Computed values

r²SCAN+rVV10 predicts that Au4Sr2GeSb3 in #115 has a density of states at the Fermi energy including spin-orbit interaction of 0.34 per eV per atom. r²SCAN predicts that YMg3Au2 in Pmc21 has a density of states at the Fermi energy including spin-orbit interaction of 0.45 per eV per atom. r²SCAN+rVV10 gives BiRhLa3 in #63 a density of states at the Fermi energy including spin-orbit interaction of 0.89 per eV per atom. r²SCAN predicts that Ni3AuN in Pmmm has a density of states at the Fermi energy including spin-orbit interaction of 0.59 per eV per atom. r²SCAN gives IrPb2AgO6 in #146 a density of states at the Fermi energy including spin-orbit interaction of 0.44 per eV per atom. r²SCAN+rVV10 predicts that VCr2Na2Te6 in #12 has a density of states at the Fermi energy including spin-orbit interaction of 0.27 per eV per atom. r²SCAN predicts that AuYLa2 in #99 has a density of states at the Fermi energy including spin-orbit interaction of 0.85 per eV per atom. r²SCAN gives Co3HfSi2 in #12 a density of states at the Fermi energy including spin-orbit interaction of 0.41 per eV per atom and an atomisation energy per atom including spin-orbit effects of 5.43 eV atom⁻¹.